First-principles data

PBEsol+DMFT predicts that SnV$_2$TiS$_8$ (P2/m) has a maximum dynamically screened moment of a d shell in the paramagnetic state of 0.810 μB, a maximum short-time (τ = 0) d-shell moment of 1.892 μB and a quasiparticle mass enhancement 1/Z of 1.709.

PBEsol+DMFT predicts that AlNbHf$_2$ (P4/mmm) has a maximum dynamically screened moment of a d shell in the paramagnetic state of 0.310 μB, a maximum short-time (τ = 0) d-shell moment of 1.741 μB and a quasiparticle mass enhancement 1/Z of 1.131.